Calculated properties

O vacancy near the amorphous HfO$_{2}$/amorphous In$_{2}$O$_{3}$ interface (0.3 Å from interface 2 in a-In$_{2}$O$_{3}$, coordinated by 2 Hf and 2 In) was studied in r2SCAN (remark: one site in one model; one charge is only metastable; the defect moves or rebonds away from this site; not converged with the cell's size; a lower structure may be missing; the same calculation in HSE06 missed its lab check), where its E(+2/0) − E$_{V}$, with E$_{V}$ of amorphous In$_{2}$O$_{3}$ equals 2.66 eV.